Calculated properties

According to HSE, Br₅Cs₂HfI [I4mm] (+2% (110) biaxial strain) (remark: doubtful) has a conduction-band effective mass of 1.62 mₑ.
According to TASK, BiIPb₂ [R-3m] (remark: doubtful) has a conduction-band effective mass of 0.18 mₑ.